compound & functional & remark & result \\
\hline
grain-boundary diffusion of Zr along the (10$\bar{1}$2)[1$\bar{2}$10] symmetric tilt boundary of hcp Ru & PBEsol & the same calculation in r2SCAN missed its lab check & [1$\bar{2}$10] diffusion activation energy, migration plus any defect formation 3.88 eV; [10$\bar{1}$$\bar{1}$] diffusion activation energy, migration plus any defect formation 4.90 eV; minimum activation energy over directions, referenced to bulk diffusion -1.14 eV; activation energy of the triple product sδD_gb minus that of bulk diffusion (easiest direction) -2.19 eV \\
Pd diffusion in Ir (bulk) & RPBE & the same calculation in r2SCAN missed its lab check & activation energy of diffusion, E$_a$, with any defect formation energy included 3.91 eV \\
Sc diffusion in Rh (bulk) & PBEsol & the same calculation in r2SCAN missed its lab check & activation energy of diffusion, E$_a$, with any defect formation energy included 3.85 eV \\
Ti diffusion in Cu (bulk) & r²SCAN+rVV10 & the same calculation in r2SCAN missed its lab check & activation energy of diffusion, E$_a$, with any defect formation energy included 1.98 eV \\